DFT results

Formula & Symmetry & System & Functional & Result \\
\hline
Al$_2$Ni & Pnma & - & GGA-PBEsol & D(E) averaged from about 0.4 eV below to about 0.4 eV above E$_F$ 0.259 states/eV per atom \\
NiAu$_7$ & I4/mmm & - & HSE06 hybrid DFT & D(E) averaged from about 0.4 eV below to about 0.4 eV above E$_F$ 0.281 states/eV per atom \\
NbSi$_6$C$_3$Ge$_4$ & R3m & - & SOGGA & D(E) averaged from about 0.4 eV below to about 0.4 eV above E$_F$ 0.266 states/eV per atom \\
Ta$_6$CrMo$_5$ & Immm & -1.5% biaxial strain in the (010) plane & HSE06 hybrid DFT & D(E) averaged from about 0.4 eV below to about 0.4 eV above E$_F$ 0.642 states/eV per atom; energy relative to the unstrained structure 8.517 meV/atom; mean biaxial stress (tension positive) -6.124 GPa \\